Calculated properties

Q: What does r2SCAN molecular dynamics give for the recoil ejection of N from the surface of clean AlN(10-10) surface (kick 50° from the outward normal at a random open azimuth to the N atom, which has 3 N-Al bonds to the surface and is outermost, 0.93 nm² cell at 0 K, one trajectory after a recoil of 10.58 eV)?
A: The normal kinetic energy of the N atom at 88.5 fs is 0.34 eV.